Computed values

PET-OMat-S (machine-learned potential) gives a neutral vacant H site in AgH (P3m1) (36-atom host supercell, H-rich regime) a formation enthalpy of -0.10 eV.
GGA-PBE predicts that a neutral vacant Ti site in HfZr2TiN2 (Amm2) (supercell size: 24 atoms, reference: pure elements) has a formation enthalpy of 3.37 eV.
GGA-PBE predicts that the (010) facet of chalcostibite-type CuSbSe2 (6.1 Å slab) has a ⟨d_NN⟩ of 2.435 angstrom, a vertical distance between the film's topmost and bottommost nuclei of 4.223 angstrom and a separation of the closest pair of atoms of 2.348 angstrom.
GGA-PBE predicts that the (11-20) facet of RhCo (P-6m2) (4.0 Å slab) has a magnetic moment of 1.45 μB/atom.
GGA-PBEsol gives N replacing O (6-fold site) in Sr2HfTiO6 (I4/m) (16.7% N-doped) a lattice parameter a of 5.608 angstrom, a cell parameter along the c axis of 8.177 angstrom, an average of the 2 shortest interatomic distances from the doping site of 2.059 angstrom and a lattice volume change on a per-atom basis of 1.952 %.
PET-OMat-S (machine-learned potential) predicts that the (110) surface of rock-salt TiN (Fm-3m) (8.9 Å film) has a surface energy γ of 2.65 J m-2.
PET-MAD-S 1.6+D3(BJ) (machine-learned potential) gives a neutral Ti-on-Pb antisite in Pb2ZrTiO6 (P4mm) (supercell size: 30 atoms, reference: pure elements) a formation enthalpy of -0.82 eV.
GGA-PBEsol gives the (11-20) surface of L11 PtAg (R-3m) (6.9 Å film) a surface energy γ of 1.83 J m-2.
DFT-LDA gives Ca4P2O (Fmmm) (at a (110) biaxial strain of +1.5%, indices referred to the ordered structure's axes) a lattice parameter a of 6.161 angstrom, a b lattice parameter of 6.330 angstrom and a cell parameter along the c axis of 14.95 angstrom.
PBE+D3(BJ) gives the (001) facet of BaSeS3 (P21/m) (13.6 Å slab) an EA of 3.61 eV.
GGA-PBEsol predicts that a neutral vacant O site (site 7 of 8) in Zn2GaAl3O8 (P1) (supercell of 28 atoms) has a mean outward relaxation of the nearest neighbours around the defect of -0.134 angstrom and a largest host-atom relaxation distance of 0.221 angstrom.
PBE+D3(BJ) predicts that a 2D slab of Sb2SeTe2 (R3m) (2-layer) (remark: doubtful) has an ionization potential of 4.44 eV.
PBE+D3(BJ) gives a 2D slab of Sb2SeSTe (P2/m) (2-layer) a computed E_gap of 0.61 eV.
GGA-PBE predicts that Ge replacing Ga in chalcopyrite CuGaSe2 (I-42d) (1 out of 8) has a substitutional energy of 1.37 eV.
GGA-PBE predicts that YTaO4 (P21) has a lattice parameter a of 5.199 angstrom, a b lattice parameter of 5.219 angstrom, a cell parameter along the c axis of 5.427 angstrom, a density ρ of 7.601 g/cm³, a ⟨d_NN⟩ of 2.042 angstrom and a conventional unit-cell parameter β of 97.88 deg. Experiment gives YTaO4 (phase not stated) a density of 7.5 g/cm³ (Nb-activated phosphor).
GGA-PBEsol predicts that Al replacing Ge in a sheet of SnGeS4 (25% Al-doped) has an E_vac − E_F of 6.64 eV.
GGA-PBE gives the (010) facet of InGaAl2N4 (Cm) (6.5 Å slab) a surface energy γ of 1.62 J m-2.
PBE+D4 predicts that CuInF4 (C2/m) has a computed smallest direct gap of 0.221 eV.
GGA-PBE gives TiZrO4 (P21) an average nearest-neighbor distance around Ti (CN = 7) of 2.071 angstrom.
DFT-LDA predicts that neutral H at an interstitial site in In3GaAl2N6 (P3m1) (supercell size: 36 atoms, reference: pure elements) (remark: doubtful: it includes the strain energy of another functional's geometry) has a formation enthalpy of 1.24 eV.
GGA-PBEsol predicts that O replacing N (next to 2 Hf and 4 Ti) in HfTiN2 (P4/mmm) (1 out of 16) has a substitutional energy of -1.67 eV.
GGA-PBEsol predicts that a neutral Bi-on-Sn antisite in a sheet of SnBiSbTe4 (supercell size: 28 atoms, reference: pure elements) (remark: doubtful: it includes the strain energy of another functional's geometry) has a formation enthalpy of 0.72 eV.
PBE+D3(BJ) gives a 2D slab of TiSnSe4 (C2/m) (thickness 1 layer) a ⟨d_NN⟩ of 2.600 angstrom, a distance between the outermost atomic planes of 3.180 angstrom, a lattice parameter a of 3.598 angstrom and a b lattice parameter of 6.559 angstrom.
GGA-PBE predicts that F substituting for O (4-fold site) in Zn2SnGeO6 (R3) (1 in 24) has a substitutional energy of -0.09 eV.